Calculated properties

Crystal; Space group; Functional; Remark; net magnetic moment μ [μ_B/atom]
Ba2La2O5; Cmce; HSE06 hybrid DFT; -; 0.00
Ba16CS32Sn7; P1; r2SCAN+rVV10; -; 0.00
Co4O8Sr; R-3m; HSE06 hybrid DFT; the magnetic order is undecided; 0.15
As4Ga4SZn; R3m; r2SCAN meta-GGA; -; 0.00
BiZrO4; P2/c; r2SCAN meta-GGA; -; 0.00
Y2RuZn4; P4/nmm; r2SCAN meta-GGA; -; 0.00
Ba3MgIr2O9; P63/mmc; r2SCAN meta-GGA; -; 0.00
monoclinic Li2ZrO3; C2/c; HSE06 hybrid DFT; -; 0.00
Sc15In16GaO48; R3; r2SCANh; -; 0.00
Y7Cu2Te2; Imm2; r2SCAN+rVV10; the magnetic order is undecided; 0.00
PaRh2Y; Fm-3m; r2SCAN meta-GGA; -; 0.10
zincochromite (zinc chromite); -; r2SCAN+U; -; 0.00